Calculated properties

Task: estimate the PBEsol result for a neutral nickel vacancy in rhombohedral IrNi₃Si₄ in R3 (32-atom cell, from the pure elements).
Answer: formation energy 1.08 eV

Task: estimate the WC result for neutral calcium on the gold site in tetragonal CaAuZn₂Ge in I4mm (25-atom cell, from the pure elements) (remark: doubtful: it includes the strain energy of another functional's geometry).
Answer: formation energy 1.89 eV

Q: What does r²SCAN+SOC give for neutral titanium on the hafnium site in tetragonal Hf₂Ti₄In₂C in I4/mmm (36-atom cell, from the pure elements) (remark: doubtful: it includes the strain energy of another functional's geometry)?
A: The formation energy is 0.01 eV.

Q: What does PBEsol give for a neutral germanium vacancy (4-fold site) in tetragonal La₂Rh₄AlGe₃ in P-4m2 (30-atom cell, from the pure elements)?
A: The formation energy is 1.82 eV.

Task: estimate the LDA result for neutral zinc on the gallium site in monoclinic Zn₃GaAlN₄ in Cc (36-atom cell, from the pure elements) (remark: doubtful: it includes the strain energy of another functional's geometry).
Answer: formation energy 1.97 eV

Q: What does PBEsol give for a neutral Te vacancy (site 1 of 3) in a sheet of Sb4Se3Te3 (20-atom cell, from the pure elements)?
A: The formation energy is 1.32 eV.

Q: What does LDA give for a neutral aluminum vacancy in orthorhombic GaAl₂As₂Sb in Imm2 (30-atom cell, from the pure elements) (remark: doubtful: it includes the strain energy of another functional's geometry)?
A: The formation energy is 3.68 eV.

Task: estimate the HSE06 result for a neutral La-on-Na antisite (site 2 of 2) in Na2LaTlI6 in R3 (30-atom cell, from the pure elements) (remark: doubtful: it includes the strain energy of another functional's geometry).
Answer: formation energy 0.99 eV

Task: estimate the r2SCAN result for neutral scandium on the silver site (14-fold site) in tetragonal Sc₅Ag₄Al in P4/mmm (40-atom cell, from the pure elements).
Answer: formation energy 1.25 eV

Q: What does AM05 give for neutral interstitial copper in rhombohedral CdZn₅S₅Se in R3 (24-atom cell, from the pure elements) (remark: doubtful: it includes the strain energy of another functional's geometry)?
A: The formation energy is 2.85 eV.

Q: What does HSE06 give for a neutral zirconium vacancy (site 3 of 3) in monoclinic Zr₅TiN₆ in C2/m (36-atom cell, from the pure elements) (remark: doubtful: it includes the strain energy of another functional's geometry)?
A: The formation energy is 2.79 eV.

Q: What does MACE-MPA-0 (machine-learned potential) give for a neutral Nb vacancy (site 2 of 5) in Nb14VSn in P4/mmm (32-atom cell, from the pure elements)?
A: The formation energy is 2.23 eV.

Q: What does r2SCAN give for a neutral Ga vacancy (site 2 of 5) in Sr2MgGa7 in P-4m2 (30-atom cell, from the pure elements)?
A: The formation energy is 0.80 eV.

Task: estimate the r²SCAN+D3(BJ) result for a neutral cadmium vacancy in rhombohedral MgCdZn₄S₆ in R3m (48-atom cell, from the pure elements) (remark: doubtful).
Answer: formation energy 3.99 eV

Q: What does LDA give for a neutral fluorine vacancy in trigonal Cs₂TcF₆ in P-3m1 (27-atom cell, from the pure elements) (remark: doubtful: it includes the strain energy of another functional's geometry)?
A: The formation energy is 5.06 eV.

Task: estimate the PBEsol result for a neutral native antimony interstitial in tetragonal LaNiSb₂ in P4/nmm (32-atom cell, from the pure elements).
Answer: formation energy 2.07 eV

Task: estimate the LDA result for neutral tin on the tellurium site (site 7 of 8) in monoclinic Sn₂BiSb₃Te₈ in Cm (42-atom cell, from the pure elements) (remark: doubtful: it includes the strain energy of another functional's geometry).
Answer: formation energy 1.34 eV

Task: estimate the SevenNet-0 (machine-learned potential) result for a neutral P vacancy (site 4 of 4) in In4P2AsSb in Pm (32-atom cell, from the pure elements).
Answer: formation energy 1.38 eV

Task: estimate the r2SCAN result for a neutral La interstitial in La4PdAg3 in Pmm2 (32-atom cell, from the pure elements).
Answer: formation energy 1.49 eV

Task: estimate the PBEsol result for a neutral As vacancy in K2AuAsS4 in P21/m (32-atom cell, from the pure elements).
Answer: formation energy 1.45 eV

Task: estimate the r2SCAN result for neutral aluminum on the tellurium site (site 2 of 2) in orthorhombic SrAl₂Te₄ in Cccm (28-atom cell, from the pure elements).
Answer: formation energy 4.12 eV

Task: estimate the rev-vdW-DF2 result for a neutral Hf vacancy (12-fold site) in Hf6GaBi2 in P-62m (27-atom cell, from the pure elements) (remark: doubtful: it includes the strain energy of another functional's geometry).
Answer: formation energy 1.91 eV

Task: estimate the SG4 result for a neutral palladium vacancy in L11 PdAg in R-3m (32-atom cell, Pd-rich) (remark: doubtful: it includes the strain energy of another functional's geometry).
Answer: formation energy 1.77 eV

Task: estimate the r²SCAN+SOC result for a neutral zinc vacancy (site 2 of 3) in orthorhombic Sr₅Zn₆ in Cmmm (33-atom cell, Sr-rich) (remark: doubtful: it includes the strain energy of another functional's geometry).
Answer: formation energy 0.35 eV